Relaxed structures from a DFT study of Sc on Si's site at the Si core of the basal 30° Shockley partial in SiC (P63mc)

They can include metastable forms and reference structures, such as a clean host or a free molecule. Learned potentials proposed many of the starting structures, and made any amorphous part.

The defect in the dipole's cell (C448ScSi447, charge -1), relaxed in r2SCAN:
896
Lattice="19.1785 -20.1684 -0.681 18.2296 20.1684 0.7312 0 0 12.3107" pbc="T T T"
Si 11.87 0.265 0.047
Si 20.818 -2.198 0.134
C 15.396 -0.33 0.087
C 17.265 -17.961 0.192
Si 20.831 -17.333 0.195
C 20.884 -15.447 0.248
C 20.898 -5.351 0.243
Si 19.106 -4.729 0.229
C 19.052 -2.832 0.159
C 24.433 -2.799 0.186
Si 15.492 -2.22 0.193
Si 26.209 -2.138 0.197
C 15.545 -15.437 0.285
Si 19.111 -14.809 0.26
C 19.135 -12.913 0.29
C 24.514 -12.926 0.315
Si 15.58 -12.289 0.324
Si 20.924 -12.287 0.291
C 15.587 -10.403 0.325
C 20.929 -10.393 0.303
Si 17.368 -9.775 0.302
Si 22.713 -9.765 0.325
C 17.359 -7.879 0.285
C 22.706 -7.86 0.318
Si 15.581 -7.261 0.299
Si 20.917 -7.245 0.285
C 15.561 -5.374 0.272
Si 13.782 -4.756 0.311
Si 24.474 -4.697 0.279
C 13.742 -2.862 0.275
Si 10.249 -2.318 0.337
C 13.796 -12.904 0.363
C 10.251 -10.39 0.426
C 26.294 -10.404 0.385
Si 12.032 -9.773 0.375
C 12.028 -7.891 0.356
Si 10.251 -7.285 0.417
Si 26.285 -7.213 0.393
C 10.247 -5.413 0.421
C 26.283 -5.299 0.359
Si 28.074 -9.769 0.452
C 28.07 -7.856 0.478
Si 8.478 -4.784 0.495
Si 29.896 -4.699 0.544
C 8.486 -2.906 0.535
C 31.675 -5.351 0.597
C 29.94 -2.802 0.604
Si 8.667 0.249 0.592
C 3.22 -2.846 0.666
Si 4.997 -2.22 0.65
Si 31.753 -2.193 0.69
C 5.073 -0.327 0.748
C 31.878 -0.3 0.837
Si 3.324 0.315 0.777
Si 35.419 0.319 0.838
Si 30.141 0.343 0.911
C 3.425 2.203 0.873
Si 7.051 2.79 0.938
C 8.85 2.114 0.99
C 30.198 2.24 1.025
Si 33.736 2.844 0.961
C 7.095 4.686 0.996
Si 5.305 5.341 0.965
Si 7.122 7.859 1.042
Si 28.478 2.971 1.141
Si 10.705 5.296 1.123
Si 32.012 5.374 1.069
C 10.706 7.211 1.124
C 28.484 4.826 1.162
Si 26.706 5.42 1.24
C 26.7 7.298 1.231
Si 12.482 7.853 1.206
Si 28.478 7.905 1.171
C 12.471 9.753 1.216
Si 24.925 10.399 1.227
C 24.927 12.28 1.223
Si 12.475 12.922 1.248
C 24.997 2.253 1.315
C 12.504 4.683 1.259
C 23.181 4.753 1.322
Si 16.08 5.349 1.328
Si 21.404 5.372 1.342
C 16.056 7.245 1.284
C 21.383 7.264 1.309
Si 17.83 7.876 1.304
Si 23.152 7.897 1.284
C 17.82 9.765 1.292
C 23.148 9.776 1.265
Si 14.253 10.389 1.262
Si 19.598 10.399 1.292
C 14.257 12.29 1.282
C 19.605 12.292 1.299
Si 17.829 12.915 1.308
Si 23.158 12.909 1.269
C 17.854 14.803 1.339
C 23.173 14.791 1.3
Si 16.082 15.437 1.339
Si 21.41 15.431 1.337
Si 25.073 0.353 1.437
C 14.344 2.189 1.423
C 19.707 2.216 1.428
Si 12.528 2.785 1.355
Si 17.92 2.837 1.427
Si 23.223 2.865 1.371
C 17.868 4.726 1.359
C 16.132 17.33 1.4
Si 17.921 17.962 1.417
C 23.343 -0.296 1.526
Si 19.807 0.321 1.535
C 18 19.854 1.496
C 18.06 -0.321 1.575
Si 14.454 0.298 1.601
C 19.927 -17.967 1.717
Si 18.163 -17.33 1.738
C 16.394 -2.845 1.732
C 21.731 -2.819 1.695
Si 18.151 -2.21 1.686
Si 23.502 -2.181 1.689
C 12.664 -0.352 1.694
C 18.209 -15.443 1.792
Si 16.442 -14.806 1.823
Si 21.789 -14.811 1.793
C 21.818 -12.914 1.796
Si 18.249 -12.293 1.838
Si 23.612 -12.298 1.849
C 18.256 -10.402 1.84
Si 20.039 -9.768 1.842
C 14.689 -7.879 1.846
C 20.028 -7.868 1.824
Si 18.246 -7.254 1.817
C 18.225 -5.363 1.78
C 23.583 -5.333 1.82
Si 16.441 -4.74 1.793
Si 21.783 -4.716 1.775
C 27.208 -2.721 1.816
Si 12.829 -2.234 1.807
C 16.461 -12.913 1.852
Si 12.911 -12.275 1.909
C 12.92 -10.396 1.904
C 23.612 -10.397 1.87
Si 14.698 -9.77 1.865
Si 25.395 -9.763 1.915
C 25.39 -7.848 1.921
Si 12.911 -7.266 1.883
Si 23.596 -7.232 1.863
C 12.892 -5.378 1.867
Si 11.113 -4.758 1.943
Si 27.192 -4.655 1.904
Si 9.361 -9.774 1.974
C 9.359 -7.898 1.962
Si 7.588 -7.276 2.022
Si 28.968 -7.225 2.034
C 7.596 -5.401 2.045
C 11.067 -2.832 1.95
C 28.978 -5.318 2.051
Si 5.838 -4.749 2.105
Si 7.665 -2.258 2.117
Si 29.052 -2.16 2.144
Si 32.582 -4.723 2.16
C 5.875 -2.857 2.163
C 32.632 -2.827 2.228
Si 2.347 -2.208 2.216
C 7.827 -0.367 2.195
Si 34.431 -2.203 2.266
C 2.419 -0.315 2.293
Si 0.665 0.317 2.315
Si 6.025 0.289 2.277
Si 27.635 0.55 2.347
C 34.518 -0.31 2.365
Si 32.761 0.328 2.402
C 6.127 2.175 2.445
Si 4.343 2.824 2.431
C 29.273 -0.294 2.455
C 32.84 2.216 2.495
C 4.396 4.715 2.488
Si 9.784 2.727 2.62
Si 31.089 2.86 2.565
C 9.8 4.644 2.625
C 31.117 4.748 2.612
Si 8.008 5.31 2.559
C 8.031 7.221 2.579
C 27.618 2.369 2.705
Si 29.365 5.418 2.692
C 29.364 7.296 2.7
Si 9.806 7.849 2.65
C 9.795 9.755 2.68
Si 11.574 10.392 2.746
Si 25.851 2.918 2.824
C 25.824 4.791 2.797
Si 13.4 5.329 2.8
Si 24.053 5.397 2.845
C 13.383 7.23 2.761
C 24.039 7.282 2.821
Si 15.159 7.865 2.811
Si 20.494 7.884 2.846
Si 25.813 7.904 2.776
C 15.148 9.758 2.807
C 20.486 9.77 2.83
C 25.812 9.777 2.758
Si 16.928 10.394 2.829
Si 22.262 10.403 2.809
C 11.574 12.3 2.772
C 16.934 12.29 2.842
C 22.267 12.29 2.811
Si 15.155 12.915 2.831
Si 20.496 12.915 2.839
C 11.611 2.135 2.897
C 22.356 2.231 2.93
C 15.195 4.713 2.868
C 20.528 4.736 2.893
Si 18.747 5.36 2.89
C 18.722 7.255 2.85
C 15.179 14.806 2.863
C 20.517 14.801 2.87
Si 18.749 15.436 2.888
C 18.795 17.328 2.946
C 26.054 -0.246 2.99
Si 22.446 0.335 3.046
C 17.04 2.206 2.976
Si 15.242 2.823 2.95
Si 20.577 2.847 2.953
C 15.405 -0.334 3.132
C 20.7 -0.31 3.093
Si 17.151 0.31 3.089
C 19.05 -2.831 3.239
Si 20.815 -2.199 3.214
C 17.264 -17.965 3.265
Si 20.832 -17.337 3.267
C 20.882 -15.461 3.314
Si 19.111 -14.815 3.339
Si 20.944 -12.301 3.345
C 15.561 -5.375 3.346
C 20.898 -5.345 3.319
Si 19.105 -4.728 3.309
C 13.742 -2.867 3.332
C 24.449 -2.784 3.261
Si 15.492 -2.222 3.258
Si 26.237 -2.117 3.28
Si 11.794 0.254 3.295
C 15.542 -15.438 3.358
C 13.782 -12.904 3.432
C 19.138 -12.919 3.371
C 24.548 -12.922 3.372
Si 15.559 -12.287 3.388
C 15.583 -10.401 3.395
C 20.931 -10.398 3.38
Si 17.367 -9.774 3.381
Si 22.712 -9.767 3.406
C 12.03 -7.892 3.433
C 17.356 -7.877 3.359
C 22.705 -7.859 3.398
Si 15.581 -7.262 3.375
Si 20.915 -7.238 3.36
C 26.285 -5.298 3.434
Si 13.783 -4.758 3.384
Si 24.48 -4.688 3.355
C 10.252 -10.389 3.504
C 26.298 -10.402 3.461
Si 12.034 -9.775 3.451
Si 28.075 -9.768 3.528
Si 10.252 -7.287 3.485
Si 26.287 -7.213 3.469
C 10.246 -5.416 3.491
C 28.072 -7.854 3.554
Si 8.476 -4.791 3.584
Si 29.894 -4.701 3.626
C 8.474 -2.918 3.645
Si 10.229 -2.317 3.597
C 31.674 -5.352 3.675
C 3.22 -2.845 3.737
C 29.936 -2.804 3.694
Si 4.999 -2.22 3.719
Si 31.748 -2.188 3.775
C 5.084 -0.328 3.792
Si 3.329 0.313 3.834
Si 8.595 0.262 3.841
C 31.859 -0.295 3.934
Si 35.421 0.319 3.914
C 3.429 2.198 3.948
Si 30.102 0.352 4.006
Si 7.04 2.803 4.024
Si 33.736 2.845 4.037
Si 5.309 5.346 4.043
C 8.817 2.136 4.085
C 30.202 2.239 4.109
C 7.093 4.692 4.074
Si 32.011 5.374 4.143
Si 7.135 7.86 4.109
C 10.22 -0.508 4.159
Si 28.473 2.928 4.228
C 28.482 4.803 4.244
Si 10.705 5.296 4.197
C 10.7 7.211 4.201
Si 28.481 7.907 4.249
C 12.509 4.688 4.33
Si 26.709 5.415 4.318
C 26.703 7.295 4.308
Si 12.478 7.852 4.284
C 12.47 9.753 4.294
C 23.148 9.777 4.343
Si 14.252 10.389 4.34
Si 24.925 10.4 4.304
C 24.928 12.282 4.299
Si 12.474 12.922 4.326
Si 23.158 12.91 4.345
C 24.997 2.262 4.389
Si 12.54 2.796 4.426
Si 23.224 2.866 4.446
C 17.866 4.725 4.437
C 23.181 4.754 4.399
Si 16.079 5.348 4.406
Si 21.404 5.373 4.42
C 16.056 7.244 4.362
C 21.383 7.265 4.387
Si 17.83 7.875 4.382
Si 23.152 7.897 4.361
C 17.82 9.765 4.37
Si 19.598 10.399 4.37
C 14.256 12.29 4.36
C 19.604 12.292 4.377
Si 17.829 12.915 4.386
C 17.854 14.803 4.418
C 23.174 14.792 4.373
Si 16.082 15.438 4.417
Si 21.41 15.432 4.412
Si 25.113 0.37 4.497
C 14.36 2.191 4.495
C 19.705 2.216 4.507
Si 17.917 2.835 4.506
C 16.133 17.332 4.478
Si 17.923 17.964 4.496
C 23.363 -0.288 4.587
Si 19.798 0.319 4.615
C 18.002 19.858 4.575
C 21.94 -12.993 4.711
C 18.042 -0.319 4.656
Si 14.538 0.297 4.663
C 19.932 -17.958 4.799
Si 18.161 -17.335 4.812
Si 21.815 -14.815 4.836
C 16.381 -2.84 4.811
C 21.734 -2.817 4.77
Si 18.143 -2.209 4.765
Si 23.506 -2.174 4.762
C 12.849 -0.367 4.751
C 18.199 -15.46 4.859
Si 16.436 -14.803 4.895
C 16.418 -12.911 4.905
Si 18.205 -12.302 4.91
Si 23.63 -12.307 4.9
C 18.253 -10.402 4.917
C 23.616 -10.397 4.947
Si 14.705 -9.779 4.944
Si 20.041 -9.749 4.923
C 14.703 -7.893 4.924
C 20.018 -7.846 4.887
Si 18.243 -7.246 4.891
Si 23.603 -7.224 4.938
C 12.926 -5.419 4.944
C 18.217 -5.356 4.858
C 23.586 -5.327 4.891
Si 16.435 -4.736 4.871
Si 21.784 -4.716 4.853
C 27.198 -2.731 4.897
Si 12.874 -2.262 4.881
Si 12.916 -12.275 4.988
C 12.923 -10.396 4.983
Si 25.394 -9.762 4.991
C 9.363 -7.891 5.04
C 25.394 -7.846 4.997
Si 12.93 -7.287 4.961
Si 11.154 -4.838 5.017
Si 27.189 -4.659 4.982
C 11.167 -3.009 5.019
Si 9.364 -9.771 5.052
Si 7.587 -7.278 5.101
Si 28.967 -7.226 5.112
C 7.589 -5.405 5.125
C 28.975 -5.322 5.13
Si 5.828 -4.755 5.183
Si 32.584 -4.724 5.237
C 5.843 -2.87 5.243
Si 7.602 -2.252 5.199
Si 29.022 -2.148 5.223
C 32.637 -2.83 5.304
Si 2.354 -2.207 5.294
Si 34.434 -2.202 5.343
C 7.617 -0.361 5.295
C 2.438 -0.313 5.37
C 34.526 -0.309 5.441
Si 0.675 0.322 5.395
Si 5.931 0.302 5.369
C 29.161 -0.263 5.516
Si 32.773 0.331 5.471
C 6.108 2.181 5.525
Si 4.341 2.827 5.51
C 32.846 2.219 5.573
Si 31.095 2.864 5.64
C 4.408 4.7 5.564
Si 8.008 5.31 5.636
Si 9.803 2.74 5.687
C 9.804 4.651 5.702
C 31.121 4.751 5.69
C 8.021 7.221 5.663
Si 9.799 7.848 5.731
C 27.589 2.373 5.778
Si 29.368 5.421 5.762
C 13.38 7.228 5.84
C 29.368 7.297 5.776
C 9.793 9.755 5.758
C 25.813 9.779 5.835
Si 11.573 10.392 5.824
C 10.246 -0.516 5.899
Si 25.836 2.929 5.899
C 15.193 4.712 5.949
C 25.819 4.798 5.877
Si 13.397 5.325 5.881
Si 24.05 5.401 5.922
C 18.723 7.255 5.928
C 24.039 7.284 5.898
Si 15.157 7.865 5.889
Si 20.494 7.884 5.924
Si 25.815 7.904 5.853
C 15.147 9.758 5.885
C 20.487 9.77 5.907
Si 16.927 10.394 5.907
Si 22.262 10.403 5.887
C 11.573 12.299 5.85
C 16.934 12.29 5.92
C 22.268 12.292 5.888
Si 15.155 12.914 5.908
Si 20.496 12.916 5.917
C 15.18 14.806 5.94
C 20.518 14.802 5.948
C 25.948 -0.284 6.046
C 11.642 2.153 5.956
C 22.36 2.23 6.007
Si 15.238 2.822 6.031
Si 20.579 2.847 6.03
C 20.529 4.736 5.971
Si 18.747 5.36 5.967
Si 18.751 15.437 5.966
C 18.798 17.33 6.024
Si 22.458 0.335 6.114
Si 27.59 0.554 6.141
C 17.037 2.206 6.058
C 15.396 -0.329 6.243
C 20.708 -0.31 6.166
Si 11.87 0.265 6.202
Si 17.146 0.311 6.187
C 17.266 -17.962 6.348
C 19.052 -2.831 6.314
C 24.433 -2.797 6.341
Si 15.491 -2.218 6.349
Si 20.818 -2.199 6.289
Si 20.833 -17.304 6.351
C 15.546 -15.434 6.441
C 20.884 -15.396 6.404
Si 19.059 -14.815 6.416
C 18.891 -12.995 6.448
Sc 20.912 -12.369 6.444
C 17.361 -7.876 6.44
Si 20.918 -7.256 6.44
C 15.56 -5.374 6.427
C 20.897 -5.352 6.398
Si 19.106 -4.729 6.385
Si 24.473 -4.694 6.434
C 13.741 -2.862 6.431
Si 26.209 -2.137 6.352
C 13.79 -12.904 6.519
C 24.511 -12.932 6.47
Si 15.572 -12.292 6.479
C 15.587 -10.404 6.48
C 26.293 -10.404 6.541
C 20.934 -10.224 6.46
Si 12.034 -9.775 6.531
Si 17.37 -9.775 6.458
Si 22.71 -9.744 6.48
C 12.03 -7.892 6.511
C 22.727 -7.835 6.474
Si 15.583 -7.262 6.454
Si 26.286 -7.213 6.548
C 26.282 -5.298 6.514
Si 13.781 -4.757 6.467
Si 10.25 -2.319 6.492
C 10.253 -10.391 6.582
Si 28.072 -9.77 6.607
C 28.071 -7.856 6.633
Si 10.252 -7.286 6.572
C 10.248 -5.414 6.576
Si 8.479 -4.785 6.651
Si 29.896 -4.699 6.699
C 8.487 -2.908 6.69
Si 8.669 0.247 6.747
C 31.675 -5.351 6.752
C 3.219 -2.845 6.821
C 29.94 -2.802 6.759
Si 4.997 -2.219 6.806
Si 31.754 -2.192 6.845
C 5.072 -0.326 6.904
Si 3.322 0.319 6.933
C 31.879 -0.298 6.992
Si 35.419 0.32 6.993
C 3.423 2.207 7.029
Si 30.142 0.344 7.066
C 8.853 2.112 7.145
Si 7.054 2.786 7.094
Si 33.738 2.847 7.117
Si 5.306 5.333 7.12
C 30.2 2.242 7.18
C 7.099 4.682 7.152
Si 32.013 5.375 7.224
Si 7.115 7.857 7.196
Si 28.479 2.971 7.297
C 28.487 4.827 7.318
Si 10.702 5.296 7.278
C 10.699 7.211 7.28
Si 28.483 7.904 7.327
C 12.503 4.683 7.414
Si 26.708 5.42 7.395
C 16.056 7.245 7.439
C 26.703 7.298 7.386
Si 12.477 7.852 7.362
Si 23.152 7.897 7.439
C 12.47 9.753 7.372
C 17.82 9.765 7.448
C 23.148 9.776 7.421
Si 14.251 10.389 7.417
Si 19.598 10.399 7.447
Si 24.925 10.399 7.382
C 14.256 12.29 7.437
C 24.927 12.281 7.378
Si 12.474 12.922 7.404
Si 23.158 12.909 7.425
C 24.998 2.253 7.47
Si 12.527 2.785 7.51
Si 23.223 2.865 7.527
C 17.868 4.726 7.514
C 23.181 4.753 7.477
Si 16.08 5.349 7.483
Si 21.404 5.372 7.498
C 21.383 7.264 7.465
Si 17.83 7.876 7.46
C 19.604 12.292 7.455
Si 17.829 12.915 7.464
C 17.853 14.804 7.495
C 23.173 14.791 7.456
Si 16.082 15.438 7.494
Si 21.41 15.432 7.492
Si 25.074 0.353 7.592
C 14.344 2.189 7.579
C 19.707 2.216 7.583
Si 17.919 2.837 7.583
C 16.132 17.332 7.556
Si 17.922 17.965 7.572
C 18.06 -0.32 7.731
C 23.343 -0.296 7.682
Si 19.808 0.32 7.69
C 18.002 19.858 7.651
Si 18.151 -2.21 7.841
Si 23.501 -2.181 7.845
C 12.664 -0.352 7.85
Si 14.453 0.298 7.756
C 19.93 -17.956 7.874
Si 18.161 -17.335 7.9
C 18.221 -5.356 7.936
Si 16.44 -4.737 7.948
Si 21.782 -4.717 7.931
C 16.392 -2.843 7.887
C 21.73 -2.819 7.851
C 18.2 -15.462 7.963
Si 16.438 -14.804 7.985
Si 21.819 -14.817 7.992
C 16.421 -12.913 8.035
Si 18.206 -12.303 7.992
Si 23.631 -12.305 8.036
C 18.254 -10.403 7.996
C 23.617 -10.396 8.027
Si 14.7 -9.773 8.022
Si 20.04 -9.747 7.99
C 14.691 -7.88 8.002
C 20.018 -7.845 7.998
Si 12.913 -7.267 8.038
Si 18.244 -7.246 7.976
Si 23.602 -7.223 8.017
C 12.892 -5.379 8.022
C 23.585 -5.326 7.979
C 27.208 -2.72 7.972
Si 12.828 -2.234 7.963
Si 12.916 -12.276 8.07
C 12.922 -10.398 8.062
Si 9.362 -9.774 8.13
Si 25.394 -9.762 8.071
C 9.36 -7.899 8.117
C 25.394 -7.846 8.078
Si 11.113 -4.758 8.099
Si 27.191 -4.655 8.06
C 11.067 -2.832 8.106
C 21.942 -12.995 8.177
Si 7.588 -7.276 8.177
Si 28.967 -7.225 8.19
C 7.597 -5.401 8.2
C 28.977 -5.318 8.207
Si 5.838 -4.749 8.26
Si 32.582 -4.723 8.315
C 5.876 -2.856 8.318
Si 7.665 -2.26 8.272
Si 29.052 -2.16 8.3
C 7.829 -0.37 8.35
C 32.632 -2.827 8.383
Si 2.347 -2.206 8.371
Si 34.431 -2.202 8.422
C 2.419 -0.314 8.449
Si 6.027 0.286 8.432
C 34.519 -0.309 8.522
Si 0.667 0.324 8.47
Si 27.636 0.55 8.502
C 29.274 -0.294 8.611
Si 32.762 0.329 8.558
C 6.132 2.167 8.601
Si 4.35 2.816 8.586
C 4.413 4.693 8.645
C 32.842 2.218 8.651
Si 31.091 2.861 8.722
Si 8.006 5.309 8.716
C 8.02 7.221 8.742
Si 9.784 2.727 8.776
C 9.798 4.644 8.782
C 31.12 4.75 8.77
Si 29.366 5.419 8.849
Si 9.799 7.849 8.808
C 9.793 9.755 8.836
C 27.619 2.369 8.86
C 13.381 7.23 8.916
C 29.367 7.296 8.858
Si 25.814 7.903 8.932
C 25.812 9.777 8.913
Si 11.573 10.392 8.901
C 11.573 12.3 8.928
Si 25.851 2.918 8.98
C 15.195 4.713 9.023
C 20.528 4.736 9.049
C 25.825 4.791 8.953
Si 13.399 5.329 8.955
Si 18.747 5.36 9.045
Si 24.053 5.397 9
C 18.722 7.255 9.005
C 24.04 7.282 8.976
Si 15.158 7.865 8.966
Si 20.494 7.884 9.001
C 15.148 9.758 8.962
C 20.486 9.77 8.985
Si 16.928 10.394 8.984
Si 22.262 10.403 8.964
C 16.934 12.29 8.998
C 22.267 12.29 8.966
Si 15.154 12.915 8.986
Si 20.496 12.915 8.994
C 15.179 14.807 9.018
C 20.517 14.801 9.025
Si 18.749 15.436 9.043
C 26.055 -0.246 9.145
C 11.611 2.135 9.053
C 17.04 2.206 9.131
C 22.356 2.231 9.085
Si 15.242 2.823 9.106
Si 20.577 2.847 9.108
C 18.795 17.329 9.101
C 20.7 -0.31 9.249
Si 17.151 0.31 9.244
Si 22.446 0.335 9.202
C 15.405 -0.333 9.287
C 17.263 -17.966 9.429
Si 20.832 -17.337 9.431
C 19.05 -2.831 9.395
C 24.45 -2.784 9.419
Si 15.492 -2.222 9.414
Si 20.816 -2.199 9.369
Si 26.237 -2.117 9.436
C 20.881 -15.461 9.493
C 15.542 -15.439 9.522
Si 19.112 -14.815 9.491
C 19.138 -12.919 9.52
Si 20.944 -12.3 9.547
C 20.932 -10.397 9.537
Si 17.367 -9.774 9.532
C 17.356 -7.878 9.518
C 22.705 -7.858 9.55
Si 15.581 -7.262 9.532
Si 20.915 -7.237 9.521
C 15.561 -5.375 9.502
C 20.898 -5.344 9.48
Si 13.783 -4.758 9.539
Si 19.105 -4.727 9.464
Si 24.48 -4.687 9.513
C 13.742 -2.866 9.488
Si 11.793 0.255 9.451
C 13.784 -12.904 9.605
C 24.548 -12.921 9.569
Si 15.561 -12.288 9.567
C 15.583 -10.402 9.559
C 26.299 -10.401 9.62
Si 12.034 -9.775 9.607
Si 22.713 -9.766 9.554
C 12.03 -7.892 9.589
Si 10.252 -7.287 9.64
Si 26.287 -7.213 9.625
C 10.246 -5.416 9.647
C 26.285 -5.298 9.591
C 10.252 -10.389 9.66
Si 28.076 -9.767 9.685
C 28.072 -7.854 9.711
Si 8.475 -4.79 9.74
C 31.674 -5.351 9.83
Si 29.894 -4.701 9.781
C 8.474 -2.918 9.801
C 29.936 -2.804 9.849
Si 10.229 -2.317 9.753
C 3.22 -2.845 9.892
Si 4.999 -2.22 9.875
Si 31.748 -2.188 9.93
C 5.083 -0.328 9.947
Si 3.329 0.313 9.99
Si 8.595 0.263 9.996
C 31.859 -0.295 10.089
Si 35.421 0.318 10.073
C 3.428 2.198 10.104
Si 30.102 0.352 10.161
C 8.817 2.137 10.242
Si 7.039 2.803 10.179
Si 33.736 2.844 10.196
C 7.092 4.693 10.233
Si 5.309 5.348 10.2
C 10.219 -0.507 10.315
C 30.202 2.239 10.265
Si 32.011 5.374 10.305
Si 7.135 7.861 10.285
Si 28.473 2.928 10.384
C 28.482 4.803 10.4
Si 10.705 5.297 10.352
C 10.7 7.211 10.356
Si 12.478 7.852 10.439
Si 28.481 7.907 10.405
C 12.47 9.753 10.449
C 24.997 2.262 10.544
C 12.509 4.688 10.486
Si 26.709 5.415 10.473
C 16.056 7.245 10.517
C 21.383 7.265 10.542
C 26.704 7.295 10.464
Si 17.83 7.876 10.537
Si 23.152 7.897 10.516
C 17.82 9.765 10.525
C 23.148 9.777 10.498
Si 14.252 10.389 10.495
Si 19.598 10.399 10.525
Si 24.925 10.4 10.459
C 14.256 12.29 10.515
C 19.604 12.292 10.533
C 24.928 12.282 10.454
Si 12.474 12.922 10.481
Si 17.829 12.915 10.541
Si 23.158 12.91 10.5
C 23.174 14.792 10.529
Si 12.54 2.796 10.582
Si 23.224 2.866 10.602
C 17.866 4.725 10.592
C 23.181 4.754 10.554
Si 16.079 5.348 10.561
Si 21.404 5.373 10.575
C 17.854 14.803 10.573
Si 16.082 15.438 10.572
Si 21.41 15.432 10.567
C 16.133 17.332 10.633
Si 17.923 17.964 10.65
C 23.363 -0.287 10.742
Si 25.113 0.37 10.653
C 14.36 2.191 10.651
C 19.705 2.216 10.662
Si 17.917 2.835 10.661
C 18.002 19.858 10.729
C 18.042 -0.319 10.811
Si 14.538 0.297 10.818
Si 19.798 0.32 10.77
C 21.736 -2.816 10.927
Si 18.144 -2.209 10.92
Si 23.507 -2.172 10.918
C 12.849 -0.367 10.906
C 19.929 -17.969 10.955
Si 18.164 -17.332 10.973
C 18.21 -15.444 11.028
Si 21.786 -14.806 11.033
Si 18.245 -7.254 11.05
C 18.221 -5.362 11.014
Si 16.436 -4.738 11.026
Si 21.786 -4.714 11.009
C 16.383 -2.841 10.966
Si 12.874 -2.261 11.036
Si 16.442 -14.806 11.057
C 16.461 -12.913 11.089
C 21.817 -12.911 11.092
Si 12.912 -12.274 11.149
Si 18.249 -12.293 11.064
Si 23.612 -12.297 11.087
C 12.921 -10.395 11.14
C 18.256 -10.401 11.072
C 23.613 -10.396 11.104
Si 14.703 -9.776 11.101
Si 20.039 -9.768 11.069
Si 25.396 -9.762 11.147
C 14.7 -7.892 11.081
C 20.027 -7.868 11.06
Si 12.928 -7.286 11.116
Si 23.597 -7.232 11.092
C 12.926 -5.418 11.1
C 23.585 -5.332 11.05
Si 27.189 -4.659 11.138
C 27.199 -2.731 11.053
Si 9.362 -9.77 11.208
C 9.362 -7.89 11.195
C 25.391 -7.847 11.154
Si 11.153 -4.838 11.173
C 11.167 -3.008 11.175
Si 7.587 -7.277 11.256
Si 28.967 -7.226 11.268
C 7.588 -5.405 11.28
C 28.976 -5.322 11.286
Si 5.828 -4.755 11.339
Si 32.584 -4.725 11.392
C 5.843 -2.87 11.398
Si 7.601 -2.25 11.354
Si 2.354 -2.208 11.449
Si 29.023 -2.149 11.379
C 32.637 -2.83 11.459
Si 34.433 -2.203 11.499
C 7.615 -0.357 11.45
C 2.437 -0.315 11.526
Si 0.673 0.315 11.55
Si 5.929 0.305 11.524
C 34.525 -0.311 11.597
Si 32.773 0.329 11.627
C 29.161 -0.263 11.671
C 6.102 2.189 11.681
C 32.844 2.217 11.729
Si 4.332 2.836 11.664
C 4.39 4.723 11.72
Si 9.803 2.74 11.843
Si 31.094 2.862 11.796
C 31.119 4.749 11.848
Si 8.01 5.311 11.793
C 8.031 7.221 11.825
C 27.589 2.372 11.933
C 9.805 4.652 11.859
Si 29.367 5.421 11.919
C 29.366 7.297 11.935
Si 9.806 7.848 11.89
C 9.795 9.755 11.914
C 25.819 4.798 12.032
Si 13.398 5.325 12.036
C 13.382 7.228 11.994
Si 15.158 7.865 12.044
Si 25.813 7.904 12.008
C 15.148 9.758 12.04
C 25.813 9.779 11.99
Si 11.574 10.392 11.979
Si 22.262 10.403 12.042
C 11.574 12.3 12.006
C 22.269 12.292 12.043
C 10.245 -0.515 12.054
C 11.642 2.153 12.112
Si 25.836 2.929 12.054
C 15.194 4.712 12.104
C 20.529 4.736 12.126
Si 18.747 5.36 12.123
Si 24.049 5.401 12.077
C 18.723 7.255 12.083
C 24.038 7.284 12.053
Si 20.494 7.884 12.079
C 20.487 9.77 12.062
Si 16.928 10.394 12.062
C 16.934 12.29 12.075
Si 15.155 12.914 12.064
Si 20.496 12.916 12.072
C 15.18 14.805 12.095
C 20.518 14.802 12.103
Si 18.75 15.437 12.121
C 25.947 -0.284 12.201
C 17.037 2.206 12.213
C 22.36 2.231 12.162
Si 15.238 2.822 12.187
Si 20.579 2.847 12.185
C 18.798 17.33 12.178
C 20.708 -0.309 12.321
Si 17.146 0.311 12.342
Si 22.458 0.336 12.269
Si 27.589 0.554 12.297
